{"compound": "ZrTi2CuIn2", "space_group": "I4/mmm, tetragonal", "method": "PBEsol", "near-Fermi-level density of states (DOS, window half-width ≈ 0.4 eV) [states/eV per atom]": 0.944}
{"compound": "TaPd", "space_group": "P4/mmm, tetragonal", "method": "SG4", "near-Fermi-level density of states (DOS, window half-width ≈ 0.4 eV) [states/eV per atom]": 0.691}
{"compound": "Ag3Ga3S3Te2Se", "space_group": "P31m", "method": "rev-vdW-DF2", "near-Fermi-level density of states (DOS, window half-width ≈ 0.4 eV) [states/eV per atom]": 0.484}
{"compound": "BaSrCa2Au4Ag4", "space_group": "C2/m, monoclinic", "method": "vdW-DF-cx", "near-Fermi-level density of states (DOS, window half-width ≈ 0.4 eV) [states/eV per atom]": 0.351}
{"compound": "WTiC2", "space_group": "P31m, trigonal", "method": "MS0", "near-Fermi-level density of states (DOS, window half-width ≈ 0.4 eV) [states/eV per atom]": 0.409}
{"compound": "HfNb5Au2", "space_group": "P-4m2, tetragonal", "method": "PBEsol", "near-Fermi-level density of states (DOS, window half-width ≈ 0.4 eV) [states/eV per atom]": 1.028, "Hill-averaged shear modulus GH [GPa]": 72.63, "modulus of elasticity (Hill average) [GPa]": 193.1, "maximum zone-centre vibrational frequency of the computational cell [cm-1]": 250.3, "enthalpy of mixing ΔH_mix from the Pm-3n end members Nb3Au and Hf3Au [meV per atom]": -11.99, "ν_VRH": 0.330}
{"compound": "Ag3SbO4", "space_group": "P-43n", "method": "r2SCAN", "near-Fermi-level density of states (DOS, window half-width ≈ 0.4 eV) [states/eV per atom]": 0.381, "maximum zone-centre vibrational frequency of the computational cell [cm-1]": 675.6}
{"compound": "Ba2Sr2ZnAu", "space_group": "P-4m2, tetragonal", "method": "PBEsol", "near-Fermi-level density of states (DOS, window half-width ≈ 0.4 eV) [states/eV per atom]": 1.147, "maximum zone-centre vibrational frequency of the computational cell [cm-1]": 106.8, "enthalpy of mixing ΔH_mix from the P4/mmm end members Sr4ZnAu and Ba4ZnAu [meV per atom]": 0.451}
{"compound": "Sc8CuRuRh2", "space_group": "I4/mmm, tetragonal", "method": "HSE06", "near-Fermi-level density of states (DOS, window half-width ≈ 0.4 eV) [states/eV per atom]": 0.676}
{"compound": "Ag3Cu5", "space_group": "Cmmm, orthorhombic", "method": "PBEsol", "near-Fermi-level density of states (DOS, window half-width ≈ 0.4 eV) [states/eV per atom]": 0.294, "maximum zone-centre vibrational frequency of the computational cell [cm-1]": 222.7}
{"compound": "SrCo2Ge2", "space_group": "Fmmm, orthorhombic", "method": "r2SCAN", "near-Fermi-level density of states (DOS, window half-width ≈ 0.4 eV) [states/eV per atom]": 0.484, "maximum zone-centre vibrational frequency of the computational cell [cm-1]": 298.8}
{"compound": "Nb4Au", "space_group": "Fmmm, orthorhombic", "method": "BEEF-vdW", "near-Fermi-level density of states (DOS, window half-width ≈ 0.4 eV) [states/eV per atom]": 0.998}
{"compound": "TiGe", "space_group": "Cmcm, orthorhombic", "method": "SCAN", "near-Fermi-level density of states (DOS, window half-width ≈ 0.4 eV) [states/eV per atom]": 0.510}
{"compound": "Nb3Mo2WRu3Ni3", "space_group": "P-1", "method": "r²SCAN+rVV10", "near-Fermi-level density of states (DOS, window half-width ≈ 0.4 eV) [states/eV per atom]": 0.731, "enthalpy of mixing ΔH_mix from the Pmmm end members NbMoRuNi and NbWRuNi [meV per atom]": -1.071}
{"compound": "ScCo3Al4", "space_group": "Im-3m, cubic", "method": "PBEsol+SOC", "near-Fermi-level density of states (DOS, window half-width ≈ 0.4 eV) [states/eV per atom]": 0.917, "maximum site-projected spin moment [Bohr magnetons]": 0.237, "maximum absolute site-resolved orbital moment m_orb [Bohr magnetons]": 0.019}
{"compound": "Ge4S7Te", "space_group": "R3m", "method": "M11-L", "near-Fermi-level density of states (DOS, window half-width ≈ 0.4 eV) [states/eV per atom]": 0.300}
{"compound": "Hf3ZrPd2", "space_group": "P4mm, tetragonal", "method": "SCAN", "near-Fermi-level density of states (DOS, window half-width ≈ 0.4 eV) [states/eV per atom]": 0.639}
{"compound": "SrCa3Ag6In2", "space_group": "Pm, monoclinic", "method": "r2SCAN", "near-Fermi-level density of states (DOS, window half-width ≈ 0.4 eV) [states/eV per atom]": 0.500, "maximum zone-centre vibrational frequency of the computational cell [cm-1]": 175.8, "enthalpy of mixing ΔH_mix from the Cm end members Sr2Ag3In and Ca2Ag3In [meV per atom]": 4.035}
{"compound": "SrP", "space_group": "C2/m, monoclinic", "method": "PBEsol", "near-Fermi-level density of states (DOS, window half-width ≈ 0.4 eV) [states/eV per atom]": 0.663, "maximum zone-centre vibrational frequency of the computational cell [cm-1]": 512.6}
{"compound": "BaWO3", "space_group": "Pm-3m", "method": "MS0", "near-Fermi-level density of states (DOS, window half-width ≈ 0.4 eV) [states/eV per atom]": 0.346}
{"compound": "Lu3S4", "space_group": "C2/m, monoclinic", "method": "BEEF-vdW", "near-Fermi-level density of states (DOS, window half-width ≈ 0.4 eV) [states/eV per atom]": 0.240}
{"compound": "Ir", "space_group": "Cmcm, orthorhombic", "method": "PBEsol", "near-Fermi-level density of states (DOS, window half-width ≈ 0.4 eV) [states/eV per atom]": 1.181, "maximum zone-centre vibrational frequency of the computational cell [cm-1]": 203.0}
{"compound": "In2TaAlB8", "space_group": "P6/mmm", "method": "rev-vdW-DF2", "near-Fermi-level density of states (DOS, window half-width ≈ 0.4 eV) [states/eV per atom]": 0.268}
{"compound": "LiCu2Ni", "space_group": "P4/mmm, tetragonal", "method": "r2SCAN", "near-Fermi-level density of states (DOS, window half-width ≈ 0.4 eV) [states/eV per atom]": 0.506, "maximum zone-centre vibrational frequency of the computational cell [cm-1]": 456.1, "enthalpy of mixing ΔH_mix from the Pm-3m end members LiCu3 and LiNi3 [meV per atom]": 10.46}
{"compound": "Zr2SSeTe2", "space_group": "P3m1, trigonal", "method": "r²SCAN+D3(BJ)", "near-Fermi-level density of states (DOS, window half-width ≈ 0.4 eV) [states/eV per atom]": 0.251}
{"compound": "Nb6AlIn2C3", "space_group": "Cm, monoclinic", "method": "HSE06", "near-Fermi-level density of states (DOS, window half-width ≈ 0.4 eV) [states/eV per atom]": 0.312, "enthalpy of mixing ΔH_mix from the R3m end members Nb2InC and Nb2AlC [meV per atom]": 10.28}
{"compound": "Ir5Pt", "space_group": "P4/mmm, tetragonal", "method": "HSE12s", "near-Fermi-level density of states (DOS, window half-width ≈ 0.4 eV) [states/eV per atom]": 0.775}
{"compound": "Ti2Au2InGa3", "space_group": "Fmmm, orthorhombic", "method": "HSE06", "near-Fermi-level density of states (DOS, window half-width ≈ 0.4 eV) [states/eV per atom]": 0.402, "Hill-averaged shear modulus GH [GPa]": 48.17, "modulus of elasticity (Hill average) [GPa]": 127.8, "maximum zone-centre vibrational frequency of the computational cell [cm-1]": 265.5, "enthalpy of mixing ΔH_mix from the P4/mmm end members TiAuIn2 and TiAuGa2 [meV per atom]": 29.47, "ν_VRH": 0.327}
{"compound": "MoSSe", "space_group": "Pnma, orthorhombic", "method": "MS1", "near-Fermi-level density of states (DOS, window half-width ≈ 0.4 eV) [states/eV per atom]": 0.372}
{"compound": "NbAgNi4", "space_group": "F-43m, cubic", "method": "LDA", "near-Fermi-level density of states (DOS, window half-width ≈ 0.4 eV) [states/eV per atom]": 0.714}
{"compound": "BaCo2As2", "space_group": "Fmmm", "method": "BLYP", "near-Fermi-level density of states (DOS, window half-width ≈ 0.4 eV) [states/eV per atom]": 0.859}
{"compound": "MoRu2IrAl2", "space_group": "I4mm, tetragonal", "method": "HSE12s", "near-Fermi-level density of states (DOS, window half-width ≈ 0.4 eV) [states/eV per atom]": 0.344}